GW (G0W0@PBE) gives ordered Sr0.5Ca0.5O [P-6m2, #187] (ε_[1-100] = +2%, uniaxial) a computed minimum direct band gap of 4.699 eV.
DFT-PBEsol predicts that thallium gallium antimonide (TlGaSb2) [P-4m2, #115] has a computed VBM–CBM gap of 0.00 eV.
DFT-HSE06 gives SnGeSi2O8 [Cmm2, #35] a computed minimum direct band gap of 4.359 eV.
DFT-PBE predicts that TaVRe [Imma] has a volume of 15.9 Å3/atom.
DFT-r2SCAN predicts that tantalum zirconium nitride (TaZr2N3) [I4/mmm, #139] (+4.5% [100] uniaxial strain, lateral dimensions fixed) has a mean NN distance of 2.231 Å, a shortest Ta–neighbor distance in the first coordination shell of 2.242 Å and a first-shell Ta bond distance (max.) of 2.314 Å.
DFT-PBE predicts that manganese rhodium oxide (MnRh2O4) [Fd-3m, #227] (sheared by +6.75% between the [001] and [110] axes) has a computed VBM–CBM gap of 0.67 eV.
DFT (LDA) predicts that PbGeO2 [P4mm] has a lowest zone-center optical phonon frequency (negative if imaginary) of 83.87 cm-1.
DFT-PBEsol predicts that CoNiSi4 [C2/m] (+2.25% shear strain between [010] and [001]) has a mean NN distance of 2.289 Å, a shortest Co–neighbor distance in the first coordination shell of 2.279 Å and a first-shell Co bond distance (max.) of 2.317 Å.
PBE+D3(BJ) gives ordered AlSe0.5S0.5 [R3m, #160] (under 3 GPa pressure) a relative change in volume ΔV/V0 of -7.180 %.
r2SCAN+D3(BJ) predicts that CsCl-type cesium auride (+2.4% [001] uniaxial strain, lateral dimensions fixed) has a hole effective mass (harmonic mean over directions) of 0.201 m_0, a strain energy of 1.557 meV per atom and a uniaxial stress σ (positive in tension) of 0.548 GPa.
DFT-PBE gives Ti2PtAu intermetallic [P4/mmm, #123] (lattice fixed to that of Ti2PtCu) (remark: doubtful) a mean Fermi velocity ⟨vF⟩ of 3.155 10⁵ m/s.
DFT-HSE06 gives trigonal tellurium (sheared by +1.5% between the [1-100] and [0001] axes) a computed minimum direct band gap of 0.298 eV. Measurements on unstrained Te (P3121) find a band gap of 0.34 eV (300 K).
PBE+U predicts that FeLi2OF3 [P41, #76] has a formation enthalpy of -2.70 eV atom⁻¹.
DFT (LDA) predicts that a free-standing 2D crystal of MoSeTe (biaxially strained in plane by +2.4%) has an EA of 4.45 eV.
GFN1-xTB (tight binding) predicts that SnGeSi4 [Imm2, #44] (-2.25% biaxial strain parallel to (001), zero out-of-plane strain) (remark: without LO-TO splitting) has a highest phonon wavenumber at q = 0 (without LO–TO splitting) of 502 cm-1.
DFT-PBE predicts that Al5InN5P [P3m1, #156] has a computed VBM–CBM gap of 0.00 eV.
DFT-PBEsol predicts that ordered Si0.5Ge0.25Sn0.25 [P3m1, #156] has a unit-cell edge length a of 4.046 Å, a c of 6.748 Å, a volumetric mass density of 4.297 g/cm3 and a mean NN distance of 2.454 Å.
DFT (LDA) gives lead iron oxide (PbFe2O4) [Cc, #9] (sheared by +0.75% between the [010] and [001] axes) a magnetic moment of 0.00 μ_B/atom.
DFT-r2SCAN predicts that a sheet of WMoSe4 (+1% biaxial strain in its plane) has a computed VBM–CBM gap of 1.46 eV.
GW (G0W0@PBEsol) predicts that rock-salt lead selenide has a computed minimum direct band gap of 0.591 eV. In the lab, PbSe (Fm-3m) shows a smallest direct gap of 0.29 eV (rocksalt, 300 K).
SevenNet-0 (machine-learned potential) predicts that sodium tin oxide (NaSnO3) [P4mm, #99] has an elastic stiffness constant C11 of 80.91 GPa, an elastic stiffness constant C12 of 39.34 GPa, an elastic stiffness constant C13 of 34.08 GPa, an elastic stiffness constant C33 of 52.02 GPa and an elastic stiffness constant C44 of -155.9 GPa.
DFT-PBEsol gives CsRbGe2Cl6 [Pm] (+0.8% uniaxial strain along [100]) a computed minimum direct band gap of 3.613 eV.
DFT (LDA) predicts that ordered AlAs0.75Sb0.25 [Cm, #8] (+1.5% isotropic strain within the (010) plane) has a volume of 24.3 Å3/atom.
revPBE predicts that titanium tantalum germanide (TiTaGe4) [F222, #22] has a computed VBM–CBM gap of 0.00 eV.
PET-OMat-S (machine-learned potential) predicts that hafnium ruthenium palladium silicide (HfRuPdSi2) [I-4m2, #119] has an elastic stiffness constant C44 of 73.88 GPa, a ν_VRH of 0.299, a longitudinal wave speed cL in a polycrystal of 5.565 km s⁻¹, a vt (polycrystal) of 2.978 km s⁻¹ and an elastic-constant Debye temperature TD of 396.6 K.
MACE-MPA-0 (machine-learned potential) predicts that ordered Zr0.5Hf0.5N [P4/mmm, #123] has a volume of 11.9 Å3/atom.
DFT-PBEsol gives zinc-blende cadmium selenide (+2% isotropic strain within the (001) plane) a lowest zone-center optical phonon frequency (negative if imaginary) of 159.7 cm-1.
DFT-PBE gives cobalt platinum nickel silicide (CoPt3Ni4Si8) [Pm, #6] a formation enthalpy of -0.55 eV atom⁻¹.
DFT-PBE predicts that Al5B2P7 [Imm2, #44] (-1.5% isotropic strain within the (001) plane) has a hole effective mass (harmonic mean over directions) of 0.410 m_0.
DFT-PBE gives Mn3RuSn4 intermetallic [R3, #146] (under 4 GPa pressure) a unit-cell edge length a of 7.246 Å, a c of 8.926 Å, a volumetric mass density of 9.093 g/cm3, a mean NN distance of 2.654 Å and a mean Sn-site bond distance (CN = 13) of 2.949 Å.
GFN1-xTB (tight binding) gives indium gallium aluminum phosphide (InGaAlP3) [Cm, #8] a compression modulus of 72 GPa.
AM05 predicts that Cu6AlBi [Pmm2] (remark: doubtful: it includes the strain energy of another functional's geometry) has a formation enthalpy of 0.06 eV atom⁻¹.